Computed values

one N2 molecule on free-standing monolayer 1H-MoS2 with a vacancy of one Mo and three of its S neighbours (cut from the upper face) by rev-vdW-DF2 on r2SCAN+rVV10 geometries (remark: r2SCAN+rVV10 missed its lab check on the few such cases measured; the defect has reconstructed, with an atom moved to another site) → adsorption energy in the physisorption well on the upper side, negative if bound -0.128 eV
atomic H on the Mo(111) surface, 1.9 H atoms/nm², most stable site by rev-vdW-DF2 (remark: this method missed its lab check on pure metals) → ΔE$_{ads}$ for ½ H$_2$(g) + * → H* (negative if exothermic) -0.58 eV
S* on W(110), 1.8 sulfur atoms per square nanometre, energetically most favourable site by r2SCAN+rVV10 on rescaled rev-vdW-DF2 geometries (remark: the same calculation in rev-vdW-DF2 missed its lab check on pure metals) → sulfur chemisorption energy (gas reference: H$_2$S minus H$_2$, exothermic negative) -3.27 eV
atomic B on the Si-terminated MnP-type RhSi(011) surface, in the b < a < c setting, B surface density 1.3 atoms/nm², global-minimum site by BEEF-vdW on rescaled rev-vdW-DF2 geometries (remark: the same calculation in rev-vdW-DF2 missed its lab check on pure metals) → reaction energy ΔE of BH$_3$(g) → B(ads) + 3/2 H$_2$(g) (ΔE < 0 exothermic) 0.19 eV